1. Li4Sr4BiSb3 (space group I4mm): r2SCAN+rVV10 (remark: doubtful: it includes the strain energy of another functional's geometry) E_mix (ref. LiSrBi and LiSrSb, both P4/nmm) 1.315 meV atom⁻¹